Task: estimate the r²SCAN+rVV10 result for BaAl2O4(0001) (P6322) deposited on Bi2Te3(0001) (R-3m).
Answer: W_sep 0.38 J/m2, minimum interfacial distance 3.01 Å and interface dipole barrier 0.33 eV

Q: What does r²SCAN+rVV10 give for GeO2(100) (P42/mnm) deposited on BaGeO3(001) (P212121)?
A: The W_sep is 1.03 J/m2, the minimum interfacial distance is 1.92 Å and the interface dipole barrier is 3.76 eV.

Task: estimate the r²SCAN+rVV10 result for As(0001) (R-3m) deposited on ZrSi2(001) (Cmcm).
Answer: W_sep 0.80 J/m2, minimum interfacial distance 2.42 Å and contact potential -0.11 eV

Task: estimate the r²SCAN+rVV10 result for ZrO2(100) (Pca21) deposited on CaMnO3(010) (Pnma).
Answer: W_sep 2.62 J/m2, minimum interfacial distance 1.87 Å and interface dipole barrier -1.22 eV

Task: estimate the r²SCAN+rVV10 result for Fd-3m LaRu2(111) on P-3m1 TiS2(0001) (remark: this method failed a lab check: work of separation).
Answer: W_sep 2.09 J/m2

Q: What does r²SCAN+rVV10 give for LiO(0001) (P63/mmc) deposited on BeO(0001)A (P63mc)?
A: The W_sep is 1.58 J/m2, the minimum interfacial distance is 1.80 Å and the interface dipole barrier is -1.45 eV.

Q: What does r²SCAN+rVV10 give for MgCl2(0001) (P-3m1) deposited on MoS2(0001) (P63/mmc)?
A: The W_sep is 0.22 J/m2, the minimum interfacial distance is 3.53 Å and the interface dipole barrier is -0.05 eV.

Q: What does r²SCAN+rVV10 give for TiNb3O6(10-11) (R-3) deposited on GaP(110) (F-43m)?
A: The W_sep is 0.92 J/m2, the minimum interfacial distance is 1.97 Å and the interface dipole barrier is -0.98 eV.

Q: What does r²SCAN+rVV10 give for Te(10-10) (P3121) deposited on PbTiO3(210) (P4mm)?
A: The W_sep is 0.49 J/m2, the minimum interfacial distance is 2.18 Å and the interface dipole barrier is -0.27 eV.

Task: estimate the r²SCAN+rVV10 result for SrZrO3(001) (Pnma) deposited on MnF2(100) (P42/mnm).
Answer: W_sep 1.78 J/m2, minimum interfacial distance 1.96 Å and interface dipole barrier -1.50 eV

Q: What does r²SCAN+rVV10 give for the Ag(001)/rutile-structured GeO2(110) interface (remark: this method failed a lab check: a work of adhesion's change between two substrates)?
A: The W_sep is 1.16 J/m2, the work of adhesion (lesser of the work of separation and twice the metal surface energy) is 1.16 J/m2 and the equilibrium wetting angle θ_eq is 96 °.

Q: What does r²SCAN+rVV10 give for Ba3W2O9(11-20) (R-3c) deposited on TiO2(100) (P42/mnm)?
A: The W_sep is 0.67 J/m2, the minimum interfacial distance is 1.75 Å and the interface dipole barrier is -2.29 eV.